Computed values

VTaCS₂ in P3m1
functional: rVV10
lowest ω_opt(Γ) (< 0 if imaginary): 138.0 cm⁻¹

TaAsS in P4/nmm
functional: RPA@r²SCAN
heat of formation: -0.39 eV/atom

Ti₄CoCu₈Al₃ in P4/mmm, at 8 GPa
functional: DFT (LDA)
net magnetic moment μ: 0.08 μB/atom

ZrTaS2Te2 in P3m1
functional: vdW-DF2
D(E) averaged from about 0.2 eV below to about 0.2 eV above EF: 0.646 states/eV per atom

MgHgZnSe₃ in P6₃mc, at 6 GPa
functional: DFT (LDA)
electron effective mass m*: 0.07 m_e

AgNCO in P2₁/m
functional: TPSS
computed band gap: 3.22 eV

VZrInAl in P4mm
functional: PET-OMAD-S (machine-learned potential)
lowest ω_opt(Γ) (< 0 if imaginary): 109.5 cm⁻¹

InGa₅AsSb₅ in P3m1, +2.4% uniaxial strain along [0001]
functional: DFT-r2SCAN
cell length a: 4.319 Å
cell length c: 21.72 Å
density: 5.429 g cm⁻³
mean nearest-neighbor separation: 2.632 Å
distance from antimony to the closest atom in its first coordination shell: 2.660 Å
distance from antimony to the furthest atom in its first coordination sphere: 2.883 Å

Pd₅Ag₂Se in I4mm
functional: DFT-HSE06
mean atomic volume: 16.4 A^3/atom

AuZn₂ in Immm, on the lattice of AuAg2
functional: PBEsol+D3+SOC
computed band gap: 0.00 eV

C₉H₅F₃MoO₃ in P1, at 2 GPa
functional: r²SCAN+D3(BJ)
remark: doubtful
electron effective mass m*: 8.86 m_e

HfRh₄Ag₂Si in P4/mmm
functional: DFT-PBEsol
lowest ω_opt(Γ) (< 0 if imaginary): 83.39 cm⁻¹

ordered Sn₀.₁₂₅Ge₀.₅₆₂₅Si₀.₃₁₂₅ in R3m
functional: PET-OMat-S (machine-learned potential)
remark: without LO-TO splitting
highest Γ-point phonon frequency: 434 cm⁻¹

Pb₂TiO₄ in I4/mmm, at 12 GPa
functional: DFT-r2SCAN
mean atomic volume: 13.1 A^3/atom

Zr₂RuGe₂ in P4/mbm
functional: AM05
D(E) averaged from about 0.2 eV below to about 0.2 eV above EF: 0.346 states/eV per atom

NiW in Pm3̄m
functional: DFT-PBEsol
remark: doubtful: the cell is unstable against strain in DFT
elastic constant C11: 146.4 GPa
elastic constant C12: 355.2 GPa
elastic constant C44: 90.29 GPa